crystal, space group, case, method, remark, result, experiment
Sc4HfN4, No. 166, -, HSE06, -, electronic density of states near the Fermi level (within about 0.2 eV) 0.283 states/eV per atom, -
AuN2Se, P-1, -, OFR2, -, reciprocal of the direction-averaged inverse hole effective mass 1.881 mₑ, -
ordered ZrW0.5Mo1.5, No. 166, "Ti dopant on a W site, 1 in 4", PBEsol, -, substitution energy -0.04 eV, -
Co4Zn(101) slab, No. 87, 8.9 Å film, HISS, -, calculated bandgap energy 0.00 eV, -
Al2B2N3As, Cm, "(010) surface, 6.6 Å film", PBEsol, -, electron affinity (EA) 3.55 eV, -
Ga5P2As2Sb, No. 5, -, HISS, -, calculated E_g (direct) 2.120 eV; reciprocal of the direction-averaged inverse hole effective mass 0.216 mₑ, -
gamma-TiAl, P4/mmm, "As substituting for Al, 6.25% As", HSE12, -, electronic density of states near the Fermi level (within about 0.4 eV) 0.467 states/eV per atom, -
HfZrS2Se2, No. 156, -, GW (G₀W₀@r²SCAN), -, calculated widest gap in the density of states around E_F 1.361 eV; calculated energy separation between the highest filled and lowest empty states 1.361 eV, -
β-Mg2Si, -, "S dopant on a Si site, 1 in 16", vdW-DF, doubtful, total spin magnetic moment of the cell 0.190 Bohr magnetons; maximum atom-resolved spin moment 0.009 Bohr magnetons, -
Heusler HoCu2In(110) slab, -, 9.2 Å film, PBEsol, -, electronic density of states near the Fermi level (within about 0.2 eV) 1.392 states/eV per atom; spin polarization around the Fermi energy -58.09 %; maximum atom-resolved spin moment 3.641 Bohr magnetons, -
In5N2PAs2, No. 160, -, PBEsol, -, lowest optical-branch frequency at the BZ center (negative for an imaginary mode) 30.87 cm⁻¹, -
Ti4CrCN4, R-3m, "neutral N vacancy (next to 3 Cr and 3 Ti), 40-atom cell", PBEsol, -, electronic density of states near the Fermi level (within about 0.4 eV) 0.412 states/eV per atom; spin polarization around the Fermi energy 2.15 %; total spin magnetic moment of the cell 6.059 Bohr magnetons; maximum atom-resolved spin moment 1.915 Bohr magnetons, -
LaInO3(010) slab, No. 11, 6.1 Å film, r2SCAN, -, surface energy 0.99 J m-2, -
V4Cr5, No. 139, -, PBEsol, without LO-TO splitting, maximum zone-center phonon frequency (no LO-TO splitting) 338 cm⁻¹, -
FePt2Ni8(100) slab, No. 12, 12.3 Å film, HSE06, doubtful: it includes the strain energy of another functional's geometry, surface energy 1.73 J m-2, -
Sr2CaZn9(100) slab, No. 12, 13.5 Å film, HISS, -, electronic density of states near the Fermi level (within about 0.2 eV) 0.400 states/eV per atom, -
NaAgGa2Te4, No. 82, -, HSE06, -, calculated bandgap energy 1.61 eV, -
Ba2CuWO6, No. 139, "neutral F interstitial, 30-atom cell", r²SCAN+D3(BJ)-ATM, -, total spin magnetic moment of the cell 2 Bohr magnetons; maximum atom-resolved spin moment 0.558 Bohr magnetons, -
ullmannite-type IrSbSe, P213, "(001) surface, 9.3 Å film", SevenNet-l3i5 (machine-learned potential), -, surface energy 0.73 J m-2, -
Hf3ZrNb2N6, P-6m2, "neutral Hf vacancy (site 2 of 2), 48-atom cell", r2SCAN, -, average outward movement of the atoms coordinating the defect site 0.087 Å; maximum change in position of a host atom 0.087 Å, -
TaAl(11-20) slab, No. 194, 8.7 Å film, HSE06, -, calculated bandgap energy 0.00 eV, "bulk TaAl (phase not stated): band gap = 0 eV (metallic, no gap)"
Pd3Sn(100) slab, No. 139, 6.1 Å film, HSEsol, doubtful, WF 4.74 eV, -
Sc6Sn2N, Fm-3m, "(111) surface, 20.5 Å film", HSE12, -, WF 3.87 eV, -
BaAg2VS4, No. 23, -, r2SCAN, -, electronic density of states near the Fermi level (within about 0.4 eV) 0.264 states/eV per atom; spin polarization around the Fermi energy 91.37 %; maximum atom-resolved spin moment 1.109 Bohr magnetons, -